{"formula": "tantalum oxynitride", "sg": "Pca21", "xc": "r2SCAN+rVV10", "magnetic moment per atom [μ_B/atom]": 0.00}
{"formula": "KLaO2", "sg": "I41/amd", "xc": "HSE06", "calculated minimum direct energy gap [eV]": 4.72}
{"formula": "RbAlH2", "sg": "Pnma", "xc": "r2SCAN", "ρ [g/cm³]": 2.23, "energy relative to competing phases [meV/atom]": 1, "atomisation energy per atom [eV/atom]": 2.50}
{"formula": "LiLuGeO4", "sg": "Imma", "xc": "r2SCAN", "calculated VBM–CBM gap [eV]": 3.29}